Simulation summary

| crystal | space group | system | functional | remark | result | observed |
|---|---|---|---|---|---|---|
| Fe4Mn | No. 166 | (0001)-oriented surface, film thickness 4.0 Å | WC | - | electronic DOS in a window of about ±0.2 eV centered on the Fermi energy 1.076 states/eV per atom; spin polarization near E_F -5.02 %; max. atomic spin moment m_s 2.926 μ_B | - |
| Nb5B2As | No. 69 | B(i)⁰, 32-atom simulation cell | r²SCAN | - | electronic DOS in a window of about ±0.4 eV centered on the Fermi energy 0.327 states/eV per atom | - |
| EuPdGe3 | I4mm | - | HISS | doubtful | electronic DOS in a window of about ±0.2 eV centered on the Fermi energy 0.291 states/eV per atom; spin polarization near E_F -3.25 % | - |
| ordered Si0.5Ge0.25Sn0.25 | No. 10 | - | r²SCAN | - | calculated electronic gap between occupied and empty levels 0.000 eV | - |
| NiBaO2 | No. 63 | Ir(Ni), sublattice concentration 1/8 | HSE06 | - | calculated widest DOS gap near the Fermi level E_F 1.713 eV; calculated electronic gap between occupied and empty levels 1.713 eV; M_tot per cell 1 μ_B; max. atomic spin moment m_s 0.505 μ_B | - |
| Zr6CoAs2 | P31m | neutral B interstitial, 27-atom cell, from the pure elements | r2SCAN+rVV10 | - | ΔE_f 0.0 eV | - |
| KAsS3 | No. 4 | - | LDA | - | calculated widest DOS gap near the Fermi level E_F 1.716 eV; calculated electronic gap between occupied and empty levels 1.716 eV | - |
| RhIn3Na4Se8 | No. 166 | - | rev-vdW-DF2 | - | effective mass of electrons 0.37 m_e | - |
| Al2VTi | No. 139 | - | LDA | doubtful: it includes the strain energy of another functional's geometry | E_f -0.3 eV atom⁻¹ | - |
| MgIn2 | C2/c | Li substituting for Mg, 1 in 8 | PBEsol | - | electronic DOS in a window of about ±0.4 eV centered on the Fermi energy 0.400 states/eV per atom | - |
| Rh5Si3 | No. 55 | (010)-oriented surface, film thickness 15.2 Å | WC | - | electronic DOS in a window of about ±0.2 eV centered on the Fermi energy 0.572 states/eV per atom | - |
| ordered Cd0.5Zn0.5GeAs2 | No. 82 | Ga(Ge) (site 2 of 2), sublattice concentration 1/8 | LDA | doubtful: it includes the strain energy of another functional's geometry | substitution energy -0.2 eV | - |
| Ga4Ca3Si2 | - | (110) film, thickness ≈ 8 Å, indices referred to the ordered cell, Li substituted for the outermost Ca | PBEsol | - | calculated E_g 0.0 eV | - |
| Cr4N | No. 43 | (010)-oriented surface, film thickness 9.2 Å | PBEsol | - | electronic DOS in a window of about ±0.2 eV centered on the Fermi energy 1.008 states/eV per atom | - |
| HgAg2SiS4 | No. 121 | - | r²SCAN | - | unit-cell parameter a 5.571 Å; length of lattice vector c 11.54 Å; density ρ 5.308 g/cm³; mean distance to the closest neighbouring atom 2.296 Å; mean separation ⟨d⟩ between silver and its 4 closest neighbors 2.541 Å | - |
| Al5Mo | No. 155 | - | PBEsol | - | unit-cell parameter a 4.908 Å; length of lattice vector c 13.09 Å; density ρ 4.213 g/cm³; mean distance to the closest neighbouring atom 2.711 Å; mean separation ⟨d⟩ between aluminum and its 12 closest neighbors 2.783 Å | Al5Mo (phase not stated): density 3.981 g/cm³ (X-ray) |